Crystal, Symmetry, System, Theory, Remark, Apparent carrier concentration from the magnitude of the mean Hall coefficient at 295 K [×10²² cm⁻³], μ_H/λ at 295 K (mean free path λ in nm) [cm²/Vs]
In₄PdSr, "Cmcm, #63", "at the r2SCAN equilibrium geometry, lattice constants ordered a < c < b", HSE06 + Boltzmann transport with a constant mean free path, the same calculation in r2SCAN missed its lab check, 4.72, 0.779
PtLaGe, "I4₁md, #109", after r2SCAN structural relaxation, r2SCAN + SOC + Boltzmann transport with a constant mean free path, the same calculation in r2SCAN missed its lab check, 4.05, 0.686
L10 ZnPt, -, after r2SCAN structural relaxation, r2SCAN + SOC + Boltzmann transport with a constant mean free path, the same calculation in r2SCAN missed its lab check, 5.53, 1.02
La₅B₂N₆, "C2/m, #12", "crystal structure from r²SCAN, cell edges b, c, a in order of increasing length", HSE06 + Boltzmann transport with a constant mean free path, the same calculation in r2SCAN missed its lab check; so anisotropic that a polycrystal's value can lie far from the mean, 0.244, 3.70
V₅SiB₂, "I4/mcm, #140", after r2SCAN structural relaxation, r2SCAN + Boltzmann transport with a constant mean free path, this method missed its lab check, 1.49, 2.49
SnPtY, "Pnma, #62", "r²SCAN meta-GGA geometry, axes labelled c, a, b from longest to shortest", PBEsol + Boltzmann transport with a constant mean free path, the same calculation in r2SCAN missed its lab check; so anisotropic that a polycrystal's value can lie far from the mean, 3.18, 1.05
SnCa, "Cmcm, #63", "DFT-r2SCAN optimised structure, c_0 < a_0 < b_0", PBEsol + Boltzmann transport with a constant mean free path, the same calculation in r2SCAN missed its lab check, 0.964, 2.46
Al₂BaSi₂, "Cmcm, #63", "at the r2SCAN equilibrium geometry, lattice constants ordered a < c < b", r2SCAN + SOC + Boltzmann transport with a constant mean free path, the same calculation in r2SCAN missed its lab check, 0.513, 2.15
In₂RhLi, "Fm3̄m, #225", after r2SCAN structural relaxation, LAK + Boltzmann transport with a constant mean free path, the same calculation in r2SCAN missed its lab check, 7.80, 0.841
rock-salt YS, Fm-3m, r2SCAN structure, r2SCAN + SOC + Boltzmann transport with a constant mean free path, the same calculation in r2SCAN missed its lab check, 2.99, 2.08
Cu₄Zr₃Si₆, "I4/mmm, #139", after r2SCAN structural relaxation, PBEsol + Boltzmann transport with a constant mean free path, the same calculation in r2SCAN missed its lab check; so anisotropic that a polycrystal's value can lie far from the mean, 3.11, 0.836
Ta2V3Si, P63/mmc, r2SCAN structure, LAK + Boltzmann transport with a constant mean free path, the same calculation in r2SCAN missed its lab check, 4.73, 1.04